First-principles data

- La2MnRh3Sb4 in C222, Pd substituting for Rh (5-fold site), 1 in 9: r2SCAN density of electronic states g(E) within roughly 0.4 eV on either side of the Fermi level 0.445 states/eV per atom, spin polarisation of the electronic states near the Fermi level -0.79 %, total spin moment per cell 12.04 Bohr magnetons, maximum site-projected spin moment 4.062 Bohr magnetons
- K2PtCl6-type rubidium hafnium chloride, neutral H_i defect, 36-atom supercell: HISS theoretical largest spacing between adjacent energy levels near the Fermi level 4.883 eV, total spin moment per cell 1 Bohr magnetons, maximum site-projected spin moment 0.245 Bohr magnetons
- Hf7NbRh2Zn2 in P4mm, middle pair: r2SCAN (remark: doubtful) binding energy Eb of the defect pair (negative for attraction) 0.017 eV
- LiScPb2O6 in R3, In substituting for Pb (site 1 of 2), 12.5% In: r2SCAN total spin moment per cell 1 Bohr magnetons, maximum site-projected spin moment 0.141 Bohr magnetons
- Cd3ZnS2Te2 in Pmm2, neutral V_Cd defect (next to 4 Te), 32-atom supercell: r2SCAN (remark: doubtful: the moment doesn't fit the electron count, so bands are partly filled on this k-mesh) total spin moment per cell 0.667 Bohr magnetons, maximum site-projected spin moment 0.181 Bohr magnetons
- KHgTlTe in F-43m, I_Te defect, site fraction 1/8: r2SCAN (remark: doubtful) substitutional energy -0.10 eV
- Pt4Cu5Ge in P-1, (001) surface, 11.5 Å film: r2SCAN electron work function 4.94 eV
- MgPSe3 in R-3, isolated sheet, N = 2 layers: rVV10 IP 6.05 eV